Sr2CaSn6 in C2/m by r²SCAN => absorption cross section per unit volume of a small sphere in water from 400 to 700 nm 13 μm²/μm³, absorption cross section per unit volume of a small sphere in water from 700 to 1350 nm 3.8 μm²/μm³
PdPt6B3 in P1 by r²SCAN => absorption cross section per unit volume of a small sphere in water from 400 to 700 nm 14 μm²/μm³, absorption cross section per unit volume of a small sphere in water from 700 to 1350 nm 4.7 μm²/μm³
TaNi2Au in I-4m2 by r²SCAN => absorption cross section per unit volume of a small sphere in water from 400 to 700 nm 7.2 μm²/μm³, absorption cross section per unit volume of a small sphere in water from 700 to 1350 nm 3.5 μm²/μm³
CaMg5Pd2 in Immm by r²SCAN => absorption cross section per unit volume of a small sphere in water from 400 to 700 nm 30 μm²/μm³, absorption cross section per unit volume of a small sphere in water from 700 to 1350 nm 2.2 μm²/μm³
Mn2CoZn in P4mm by r²SCAN => absorption cross section per unit volume of a small sphere in water from 400 to 700 nm 12 μm²/μm³, absorption cross section per unit volume of a small sphere in water from 700 to 1350 nm 5.3 μm²/μm³
La12Ir6In in Im-3 by r²SCAN => absorption cross section per unit volume of a small sphere in water from 400 to 700 nm 18 μm²/μm³, absorption cross section per unit volume of a small sphere in water from 700 to 1350 nm 4.7 μm²/μm³
Hf3TiRu4 in Pmmm by r²SCAN => absorption cross section per unit volume of a small sphere in water from 400 to 700 nm 9.5 μm²/μm³, absorption cross section per unit volume of a small sphere in water from 700 to 1350 nm 4.1 μm²/μm³
NiIrCu2 in C2/m by r²SCAN => absorption cross section per unit volume of a small sphere in water from 400 to 700 nm 14 μm²/μm³, absorption cross section per unit volume of a small sphere in water from 700 to 1350 nm 3.2 μm²/μm³
LaYCo4B4 in P4/mmm by r²SCAN => absorption cross section per unit volume of a small sphere in water from 400 to 700 nm 19 μm²/μm³, absorption cross section per unit volume of a small sphere in water from 700 to 1350 nm 5.8 μm²/μm³
Ta3B4 in Immm by r²SCAN => absorption cross section per unit volume of a small sphere in water from 400 to 700 nm 15 μm²/μm³, absorption cross section per unit volume of a small sphere in water from 700 to 1350 nm 5.1 μm²/μm³
Mg2Pd9Bi in P4/mmm by r²SCAN => absorption cross section per unit volume of a small sphere in water from 400 to 700 nm 14 μm²/μm³, absorption cross section per unit volume of a small sphere in water from 700 to 1350 nm 4.1 μm²/μm³
LaPd5Ag2 in I4/mmm by r²SCAN => absorption cross section per unit volume of a small sphere in water from 400 to 700 nm 16 μm²/μm³, absorption cross section per unit volume of a small sphere in water from 700 to 1350 nm 4.2 μm²/μm³
FeNiRh in Imm2 by r²SCAN => absorption cross section per unit volume of a small sphere in water from 400 to 700 nm 11 μm²/μm³, absorption cross section per unit volume of a small sphere in water from 700 to 1350 nm 3.5 μm²/μm³
HfTaSb in I4/mmm by r²SCAN => absorption cross section per unit volume of a small sphere in water from 400 to 700 nm 14 μm²/μm³, absorption cross section per unit volume of a small sphere in water from 700 to 1350 nm 5.2 μm²/μm³
BaGaSn2 in P21/m by r²SCAN => absorption cross section per unit volume of a small sphere in water from 400 to 700 nm 12 μm²/μm³, absorption cross section per unit volume of a small sphere in water from 700 to 1350 nm 6.1 μm²/μm³
ScMg2Zr in P4mm by r²SCAN => absorption cross section per unit volume of a small sphere in water from 400 to 700 nm 15 μm²/μm³, absorption cross section per unit volume of a small sphere in water from 700 to 1350 nm 3.9 μm²/μm³
CaMg3Rh4 in P4/mmm by r²SCAN => absorption cross section per unit volume of a small sphere in water from 400 to 700 nm 26 μm²/μm³, absorption cross section per unit volume of a small sphere in water from 700 to 1350 nm 5.7 μm²/μm³
antiperovskite Y3TlC by r²SCAN => absorption cross section per unit volume of a small sphere in water from 400 to 700 nm 12 μm²/μm³, absorption cross section per unit volume of a small sphere in water from 700 to 1350 nm 3.7 μm²/μm³
LaNi2Sn in Pmma by r²SCAN => absorption cross section per unit volume of a small sphere in water from 400 to 700 nm 19 μm²/μm³, absorption cross section per unit volume of a small sphere in water from 700 to 1350 nm 6.4 μm²/μm³
SrCuBi in P63/mmc by r²SCAN+rVV10 => absorption cross section per unit volume of a small sphere in water from 400 to 700 nm 14 μm²/μm³, absorption cross section per unit volume of a small sphere in water from 700 to 1350 nm 1.4 μm²/μm³
Ca2Rh5InSi2 in P4/mbm by r²SCAN => absorption cross section per unit volume of a small sphere in water from 400 to 700 nm 20 μm²/μm³, absorption cross section per unit volume of a small sphere in water from 700 to 1350 nm 5.4 μm²/μm³
Y4MgAg2Zn in R-3m by r²SCAN => absorption cross section per unit volume of a small sphere in water from 400 to 700 nm 23 μm²/μm³, absorption cross section per unit volume of a small sphere in water from 700 to 1350 nm 8.7 μm²/μm³
PaRuB4 in Cmmm by r²SCAN => absorption cross section per unit volume of a small sphere in water from 400 to 700 nm 11 μm²/μm³, absorption cross section per unit volume of a small sphere in water from 700 to 1350 nm 5.8 μm²/μm³
Ti2PtAuAl2 in P-6m2 by r²SCAN => absorption cross section per unit volume of a small sphere in water from 400 to 700 nm 17 μm²/μm³, absorption cross section per unit volume of a small sphere in water from 700 to 1350 nm 5.1 μm²/μm³
FrHPo in Amm2 by r²SCAN+rVV10 => absorption cross section per unit volume of a small sphere in water from 400 to 700 nm 29 μm²/μm³, absorption cross section per unit volume of a small sphere in water from 700 to 1350 nm 0.67 μm²/μm³
Sr2NiPd3As4 in P-4m2 by r²SCAN => absorption cross section per unit volume of a small sphere in water from 400 to 700 nm 30 μm²/μm³, absorption cross section per unit volume of a small sphere in water from 700 to 1350 nm 6.6 μm²/μm³
Sr2Pt2Zn in C2/c by r²SCAN => absorption cross section per unit volume of a small sphere in water from 400 to 700 nm 22 μm²/μm³, absorption cross section per unit volume of a small sphere in water from 700 to 1350 nm 7.2 μm²/μm³
Ba2Pd4In5 in Fmmm by r²SCAN => absorption cross section per unit volume of a small sphere in water from 400 to 700 nm 28 μm²/μm³, absorption cross section per unit volume of a small sphere in water from 700 to 1350 nm 5.5 μm²/μm³
Ba11Sb10 in Immm by r²SCAN+rVV10 => absorption cross section per unit volume of a small sphere in water from 400 to 700 nm 12 μm²/μm³, absorption cross section per unit volume of a small sphere in water from 700 to 1350 nm 2.6 μm²/μm³
Pd7AuGa2 in I4/mmm by r²SCAN => absorption cross section per unit volume of a small sphere in water from 400 to 700 nm 19 μm²/μm³, absorption cross section per unit volume of a small sphere in water from 700 to 1350 nm 5.5 μm²/μm³
Y2PdAg in P21/m by r²SCAN => absorption cross section per unit volume of a small sphere in water from 400 to 700 nm 29 μm²/μm³, absorption cross section per unit volume of a small sphere in water from 700 to 1350 nm 6.6 μm²/μm³
CaThGa3 in Cmcm by r²SCAN => absorption cross section per unit volume of a small sphere in water from 400 to 700 nm 16 μm²/μm³, absorption cross section per unit volume of a small sphere in water from 700 to 1350 nm 4.8 μm²/μm³